DFT results

* rhombohedral ScAuAl$_{4}$Ge$_{2}$ in R$\bar{3}$m, (10$\bar{1}$4) slab, terminated by Al over Al and Ge: r²SCAN electron work function 3.91 eV
* 3R-molybdenum(IV) sulfide in R3m, N$_{S}$, site 3a at 0 0 0.25: r²SCAN+rVV10 with HSE06 band edges acceptor ionization energy (0/−) 0.15 eV, trap depth E$_{c}$ − E$_{t}$ (0/−) 1.27 eV
* Sn3GeBr8 in R-3m: r²SCAN+rVV10 calculated electronic band gap of a single layer 2.43 eV, calculated smallest direct gap of the isolated layer 2.89 eV, calculated SOC-included band gap E$_{g}$ of the monolayer 2.38 eV
* tetragonal TiSnO$_{3}$ in I4/m, V$_{O}$, site 8h at 0.05 0.76 0: HSE (remark: further charges may be stable; By its imaginary polar vibration the perfect crystal would distort at 0 K, and these numbers are for the undistorted form) trap level E$_{t}$ − E$_{v}$ (2+/+) 1.60 eV, trap depth E$_{c}$ − E$_{t}$ (2+/+) 0.55 eV, trap level E$_{t}$ − E$_{v}$ (+/0) 2.07 eV, donor ionization energy (+/0) 0.08 eV
* vulcanite cupric telluride, V$_{Cu}^{0}$, Cu-rich: r²SCAN+rVV10 defect formation energy without geometry optimisation 0.54 eV, variation of the total magnetic moment 0.0 μB
* monoclinic Al$_{4}$SiO$_{8}$ in C2/m, P$_{Si}$, in the growth that favours it most: r²SCAN with HSE06 band edges energy of formation for net charge +1 with the electron chemical potential at the VBM -1.71 eV, energy of formation for net charge 0 with the electron chemical potential at the VBM 3.16 eV, energy of formation for net charge -1 with the electron chemical potential at the VBM 8.12 eV
* rhombohedral KPO$_{2}$NH in R$\bar{3}$, (10$\bar{1}$1) slab, terminated by O (out of O$_{2}$N) over H, PNH, ON (out of O$_{2}$N) and O, from the bulk band edges: HSE ionization energy 8.62 eV
* triclinic C$_{16}$H$_{12}$Ag$_{2}$N$_{8}$ in P$\bar{1}$, V$_{N}^{0}$, site 2i at 0.29 0.54 0.6, N-rich: r²SCAN+rVV10 defect formation energy without geometry optimisation 5.62 eV, variation of the total magnetic moment 1 μB
* tetragonal BaMn$_{2}$Bi$_{2}$ in I4/mmm, (103) slab, terminated by Mn over Bi: r²SCAN+rVV10 E$_{surf}$ 0.58 J m-2
* rhombohedral Ba$_{2}$MnB$_{6}$O$_{12}$ in R$\bar{3}$, (0001) slab, terminated by Ba over B$_{3}$O$_{6}$, from the bulk band edges: r²SCAN+U electron affinity (EA) -0.19 eV
* MgCd4S5 in R3m, Al on Mg's site: HSE trap level E$_{t}$ − E$_{v}$ (+/0) 2.35 eV, donor ionization energy (+/0) 0.04 eV
* orthorhombic Ba$_{2}$PdO$_{3}$ in Immm, (110) slab, terminated by Ba$_{2}$PdO$_{2}$ over O, from the bulk band edges: r²SCAN electron affinity (EA) 2.57 eV
* gallium monoarsenide, V$_{As}$–Ga$_{As}$ complex: HSE (remark: Ga_As–v_As(-3) can rearrange into a lower defect; Ga_As–v_As can rearrange into a lower defect) trap level E$_{t}$ − E$_{v}$ (−/3−) 1.19 eV, trap depth E$_{c}$ − E$_{t}$ (−/3−) 0.16 eV
* tetragonal BeCdSi$_{2}$P$_{4}$ in I$\bar{4}$, (110) slab, terminated by CdSiP$_{2}$ over P, from the bulk band edges: r²SCAN ionization energy 5.48 eV
* tetragonal LiSr$_{4}$Si$_{4}$N$_{8}$F in P4nc, (110) slab, terminated by half a layer of N over Si, from the bulk band edges: HSE electron affinity (EA) 1.11 eV
* tetragonal ordered Zr$_{2.5}$Ti$_{0.5}$Zn$_{2}$ in P4/mmm, (001) slab, terminated by Zn over Zr, Zn, Zr, Zn, Zr and Zn: r²SCAN electron work function 4.27 eV
* ilmenite-type MgGeO3 in R-3, self-trapped electron: r²SCAN (remark: no self-trapped carrier was found) trapping energy 0.00 eV
* hexagonal ScFe$_{6}$Ge$_{6}$ in P6/mmm, (0001) slab, terminated by Ge over 3 Fe: r²SCAN electron work function 4.95 eV
* alpha-aluminium oxide, V$_{Al}$–C$_{Al}$ complex: PBE0 (remark: v_Al(+2) can rearrange into a lower defect; the host may rearrange around v_Al(+2); v_Al can rearrange into a lower defect) binding energy ((C$_{Al}$–V$_{Al}$)$^{3+}$ from C$_{Al}^{+}$ + V$_{Al}^{2+}$, > 0 is attractive) 0.70 eV
* Y2ZnO4 in C2/m, (311) surface, ending in 2 Y over ZnO4: r²SCAN outward relaxation of surface Y atoms relative to the slab center -0.27 Å
* Fe0.75Mn0.25Pt in P4/mmm, random alloy: r²SCAN (remark: One of its two starts of the spins gave no result, and may have been far lower, so its energies are only upper limits) average volume per atom 14.2 Å³/atom
* AgHg2AlS4 in I-42m, (100) surface, ending in 2 S over AgHg2Al, from the bulk band edges: HSE electron affinity (EA) 5.54 eV
* ThGe2 in Cmcm, neutral Th vacancy, Th-rich: r²SCAN ΔE$_{f}$ 4.38 eV
* orthorhombic CrCoSi in Pnma, (101) slab, terminated by CrSi over Cr, from the bulk band edges: HSE electron affinity (EA) 3.65 eV